| crystal | symmetry | system | theory | remark | result |
|---|---|---|---|---|---|
| MgCdCl4 | - | sheet, +2% uniaxial strain in its plane, at right angles to a shortest lattice vector | DFT-PBEsol | - | transverse strain in the plane -0.559 % |
| La2YAl3O9 | P-3m1 | - | DFT-PBE | - | hole mass (harmonic mean over directions) 0.863 m_e |
| BaPbZr2O6 | P4/mmm | - | PBE0@PBE | - | calculated band gap 5.56 eV |
| Ga3AlP3As | Cm | -1.5% biaxial strain in the (010) plane | DFT-PBE | doubtful: the result may have an error that comes from the set-up or the analysis | hole mass (harmonic mean over directions) 0.224 m_e |
| NbMo2 | I4/mmm | - | DFT (r2SCAN) | - | density of states within about 0.2 eV of the Fermi level 0.448 states/eV per atom; mean Fermi velocity 8.009 10⁵ m/s |
| HfZrO4 | P-4m2 | +1.6% biaxial strain in the (001) plane | HSE06@PBE | - | calculated smallest direct gap 6.084 eV |
| ordered Cs0.25Rb0.75I0.5Br0.5 | I4/mmm | - | DFT-PBE | - | elastic constant C33 23.87 GPa; elastic constant C44 3.26 GPa; Poisson's ratio (Hill average) 0.281; longitudinal speed of sound in a polycrystal 2.252 km/s; transverse speed of sound in a polycrystal 1.244 km/s; elastic Debye temperature 111.6 K |
| ordered In0.5Al0.5P0.5Sb0.5 | P3m1 | - | DFT-PBE | doubtful | shear modulus (Hill average) 27.76 GPa; Young's modulus (Hill average) 70.72 GPa; elastic constant C11 92.60 GPa; elastic constant C12 36.91 GPa; elastic constant C13 24.26 GPa; elastic constant C33 112.8 GPa |
| Mg2ZnO3 | P-3m1 | uniaxially strained by +3% along [0001] | DFT-PBE | - | volume 10.0 Å³/atom |
| ordered W0.25Mo0.75S1.75Te0.25 | P3m1 | +2% isotropic strain within the (0001) plane | HSE06@PBE | - | calculated band gap 0.61 eV |
| ordered Hf0.25Zr0.75O2 | I-42m | ε = +1.5% along [001], all other strain components zero | SevenNet-0+D3(BJ) (machine-learned potential) | - | energy relative to the unstrained cell 1.799 meV/atom; uniaxial stress, positive in tension 3.328 GPa |
| ordered Hf0.2Ti0.8N | Immm | 12 GPa | DFT-PBE | - | volume 9.7 Å³/atom |